First-principles data

## C (space group Fd-3m), B_C-Si_C pair, charge 0, spin 1/2, about C3v symmetry, nucleus: Si with 3 C at 1.73 Å and 1 B at 1.83 Å, part of the defect, 1.83 Å from the atom with the most spin
r2SCAN on HSE06 geometries results
remark: the isotropic part lacks core polarization
isotropic ²⁹Si hyperfine coupling a: -141 MHz
axial ²⁹Si hyperfine coupling b (A∥ = a + 2b): -44.3 MHz

## 4H-SiC, pair made of Ga substituting for Si and vanadium substituting for Si, 4H polytype, charge -1, spin 1/2, on the hexagonal site of Si and the quasi-cubic site of Si, about Cs symmetry, nucleus: Si with 4 C at 1.86 to 1.89 Å, 3.1 Å from the atom with the most spin, mean of 4 alike
DFT-HSE06 results
remark: the isotropic part lacks core polarization
isotropic ²⁹Si hyperfine coupling a: -26.3 MHz
axial ²⁹Si hyperfine coupling b (A∥ = a + 2b): -1.56 MHz

## polar orthorhombic HfO2 (space group Pca2_1), Si_Hf-Si_Hf pair, charge +1, spin 1/2, about C1 symmetry, nucleus: Si with 5 O at 1.69 to 1.81 Å, part of the defect, 1.81 Å from the atom with the most spin
DFT-HSE06 results
remark: a lower, rearranged state exists; the electron may be partly the host's own; the isotropic part lacks core polarization
isotropic ²⁹Si hyperfine coupling a: 32.2 MHz
axial ²⁹Si hyperfine coupling b (A∥ = a + 2b): -0.47 MHz

## HfSiO4 (space group I41/amd), Sc on Hf's site, charge +1, spin 1, about C1 symmetry, nucleus: Si with 4 O at 1.60 to 1.71 Å, 1.71 Å from the atom with the most spin
DFT-HSE06 results
remark: a lower, rearranged state exists; the isotropic part lacks core polarization
isotropic ²⁹Si hyperfine coupling a: 13.8 MHz
axial ²⁹Si hyperfine coupling b (A∥ = a + 2b): 0.54 MHz

## c-Si, Au_Si-S_Si pair, charge 0, spin 1/2, about Cs symmetry, nucleus: Si with 4 Si at 2.32 to 2.36 Å, 3.83 Å from the atom with the most spin, mean of 2 alike
PBEsol on HSE06 geometries results
remark: the isotropic part lacks core polarization
isotropic ²⁹Si hyperfine coupling a: -19.9 MHz
axial ²⁹Si hyperfine coupling b (A∥ = a + 2b): -2.27 MHz

## zinc-blende SiGe (space group F-43m), Hg on Si's site, an ordered alloy, charge -1, spin 1/2, about Cs symmetry, nucleus: Si with 4 Ge at 2.38 to 2.41 Å, 6.2 Å from the atom with the most spin
r2SCAN on HSE06 geometries results
remark: sensitive to the k-mesh; the isotropic part lacks core polarization
isotropic ²⁹Si hyperfine coupling a: -12.6 MHz
axial ²⁹Si hyperfine coupling b (A∥ = a + 2b): -3.15 MHz

## ZrSiO4 (space group I41/amd), P on Si's site next to a vacancy of O, charge 0, spin 1/2, about Cs symmetry, nucleus: Si with 4 O at 1.62 to 1.63 Å, 7.3 Å from the atom with the most spin
r2SCAN on HSE06 geometries results
remark: the isotropic part lacks core polarization
isotropic ²⁹Si hyperfine coupling a: -8.72 MHz
axial ²⁹Si hyperfine coupling b (A∥ = a + 2b): -0.52 MHz

## sinoite (Si2N2O), Sc_Si, charge +1, spin 1, about C1 symmetry, nucleus: Si with 1 O at 1.59 Å and 3 N at 1.70 to 1.73 Å, 4.38 Å from the atom with the most spin
PBEsol on HSE06 geometries results
remark: the isotropic part lacks core polarization
isotropic ²⁹Si hyperfine coupling a: 9.05 MHz
axial ²⁹Si hyperfine coupling b (A∥ = a + 2b): -0.13 MHz

## h-BN, O_N-Si_B pair, at the measured lattice, charge +1, spin 1/2, about Cs symmetry, nucleus: Si with 2 N at 1.68 Å and 1 O at 1.75 Å, part of the defect and with the most spin
PBEsol on HSE06 geometries results
remark: the isotropic part lacks core polarization
isotropic ²⁹Si hyperfine coupling a: -1032 MHz
axial ²⁹Si hyperfine coupling b (A∥ = a + 2b): -57.2 MHz

## alpha-quartz SiO2, S_O-F_i pair, charge 0, spin 1/2, about C1 symmetry, nucleus: Si with 3 O at 1.60 to 1.61 Å and 1 S at 2.09 Å, 2.09 Å from the atom with the most spin
r2SCAN on HSE06 geometries results
remark: the isotropic part lacks core polarization
isotropic ²⁹Si hyperfine coupling a: 29.8 MHz
axial ²⁹Si hyperfine coupling b (A∥ = a + 2b): -0.67 MHz

## β-Si3N4, Se_N, charge -2, spin 1/2, on the N site with 3 Si at a mean 1.74 Å, about C1 symmetry, nucleus: Si with 4 N at 1.71 to 1.74 Å, 3.02 Å from the atom with the most spin
r2SCAN on HSE06 geometries results
remark: this charge is never the stable one; the isotropic part lacks core polarization
isotropic ²⁹Si hyperfine coupling a: -63.3 MHz
axial ²⁹Si hyperfine coupling b (A∥ = a + 2b): -3.23 MHz

## alpha-Al2O3 (space group R-3c), Ca on Al's site next to Si on Al's site, charge -1, spin 1/2, about C1 symmetry, nucleus: Si with 3 O at 1.67 to 1.75 Å, part of the defect and with the most spin
PBEsol on HSE06 geometries results
remark: this charge is never the stable one; the isotropic part lacks core polarization
isotropic ²⁹Si hyperfine coupling a: -2287 MHz
axial ²⁹Si hyperfine coupling b (A∥ = a + 2b): -38.8 MHz